First-principles data

We ran r2SCAN on HSE06 geometries on a vanadium-on-Si substitution in α-quartz silica (#154) (charge 0, spin 1/2, about C2 symmetry, nucleus: V with 4 O at 1.76 to 1.77 Å, part of the defect and with the most spin) (remark: transition-metal guests' couplings missed their lab check; the orbital term is left out, and may be large) and found that its axial ⁵¹V hyperfine coupling b (A∥ = a + 2b) is -93.1 MHz.